{"formula": "wurtzite GaN", "case": "point defect Re_Ga, charge +1, spin 1/2, about Cs symmetry, nucleus: Ga with 4 N at 1.94 to 1.98 Å, 3.28 Å from the atom with the most spin, mean of 2 alike", "xc": "DD-PBE0 on HSE06 geometries", "remark": "the isotropic part lacks core polarization", "isotropic hyperfine parameter a(⁶⁹Ga) [MHz]": 41.2, "axial hyperfine coupling constant b of ⁶⁹Ga (with A∥ = a + 2b) [MHz]": 3.51}
{"formula": "β-Ga2O3", "sg": "C2/m", "case": "N on O's site next to S on O's site, charge 0, spin 1/2, on the O site with 3 Ga at a mean 1.91 Å and the O site with 3 Ga at a mean 1.87 Å, about C1 symmetry, nucleus: Ga with 4 O at 1.83 to 1.86 Å, 3.29 Å from the atom with the most spin", "xc": "DD-PBE0 on HSE06 geometries", "remark": "this charge is never the stable one; the isotropic part lacks core polarization", "isotropic hyperfine parameter a(⁶⁹Ga) [MHz]": -8.08, "axial hyperfine coupling constant b of ⁶⁹Ga (with A∥ = a + 2b) [MHz]": 0.39}